Calculated properties

Within r²SCAN+SOC, IrRh5Si4 [C2/m] is found to have a theoretical band gap of 0.00 eV.
CuGa2AsS2 [I-4m2] was studied in HSE06, where its theoretical band gap equals 1.19 eV.
Within HSE06, lanthanum silver fluoride (LaAg5F8) [I-4m2, #119] is found to have a theoretical band gap of 2.78 eV.
Within HSE06, barium calcium gold phosphide (BaCaAuP) [F-43m, #216] is found to have a theoretical band gap of 0.89 eV.
barium strontium fluoride (Ba2SrF6) [Immm, #71] was studied in HSE06, where its theoretical band gap equals 8.74 eV.
Within WC, Lu2SSe2 [Immm, #71] is found to have a theoretical band gap of 0.83 eV.
Within HISS, ordered In0.5Ga0.5As [Pmn21, #31] is found to have a theoretical band gap of 0.97 eV. Measurements on In0.5Ga0.5As (alloy, F-43m) find a band gap of 0.75 eV.
Within ωB97X, TlSeS [P21/c] is found to have a theoretical band gap of 5.68 eV.
indium aluminum gallium nitride (In4AlGaN6) [Pm, #6] was studied in LDA, where its theoretical band gap equals 0.25 eV.
Within HSE06, W8NbMo intermetallic [P-1, #2] is found to have a theoretical band gap of 0.00 eV.
Within HSE06, TiTa2W intermetallic [P4/mmm, #123] is found to have a theoretical band gap of 0.00 eV.
Within HSE06, lanthanum nickel germanide (LaNiGe) [P4/nmm, #129] is found to have a theoretical band gap of 0.00 eV.